Crystal, Symmetry, Functional, Result
AgAsO6Pt, #163, r2SCAN, Ag 4d PDOS at EF (states/eV/Ag atom) 0.67; Pt 5d PDOS at EF (states/eV/Pt atom) 0.35; As 4s PDOS at EF (states/eV/As atom) 0.005; As 4p PDOS at EF (states/eV/As atom) 0.022; O 2p PDOS at EF (states/eV/O atom) 0.23
Ca2ZrPt3Si4, P-4m2, r2SCAN, R at λ = 450 nm 49 %; R at λ = 550 nm 52 %; R at λ = 633 nm 57 %; R at λ = 650 nm 57 %